Computed values

Formula & Space group & Functional & Result \\
\hline
Ag7MgF12 & R-3 & r²SCAN & net magnetic moment μ 0.1 μ_B/atom \\
Sc$_2$Ni$_3$Al$_9$ & C2/c & r²SCAN & ρλ along the worst axis 42.9 ×10⁻¹⁶ Ω m²; charge-current spin polarization P$_j$ 29 % \\